First-principles data

Crystal, Space group, Case, Method, Result
Al2O3, R-3c, "cleavage through a sheet of Ca on Al sites in the (01-12) plane, corundum-type structure, 2.05 Ca per nm² or 1 per 2 primitive cells of the plane, neutral cell, cut between atomic planes 1.35 Å apart, with O outermost on both sides", r2SCAN meta-GGA, decohesion energy without relaxation at a separation of 0.25 Å beyond the equilibrium interplanar spacing 0.553 J/m²; decohesion energy without relaxation at a separation of 0.4 Å beyond the equilibrium interplanar spacing 1.126 J/m²; decohesion energy without relaxation at a separation of 0.45 Å beyond the equilibrium interplanar spacing 1.323 J/m²; decohesion energy without relaxation at a separation of 0.65 Å beyond the equilibrium interplanar spacing 2.071 J/m²; decohesion energy without relaxation at a separation of 0.9 Å beyond the equilibrium interplanar spacing 2.841 J/m²; decohesion energy without relaxation at a separation of 1.4 Å beyond the equilibrium interplanar spacing 3.796 J/m²
Sb (elemental antimony), R-3m, "(01-12) cleavage, A7-type, interlayer spacing of 2.92 Å at the cleavage plane", r2SCAN meta-GGA, decohesion energy without relaxation at a separation of 1.05 Å beyond the equilibrium interplanar spacing 0.600 J/m²; decohesion energy without relaxation at a separation of 1.4 Å beyond the equilibrium interplanar spacing 0.741 J/m²; decohesion energy without relaxation at a separation of 1.9 Å beyond the equilibrium interplanar spacing 0.855 J/m²; decohesion energy without relaxation at a separation of 2.6 Å beyond the equilibrium interplanar spacing 0.922 J/m²; decohesion energy without relaxation at a separation of 3.6 Å beyond the equilibrium interplanar spacing 0.948 J/m²; unrelaxed cleavage energy at full separation 0.955 J/m²